Simulation summary

Formula & Space group & Method & Lowest plasmon energy for the electric field along the most conductive direction or averaged over directions [eV] \\
\hline
orthorhombic Cs2Au3 & Immm & r2SCAN+rVV10, for the best-conducting or the mean polarisation & 14.24 \\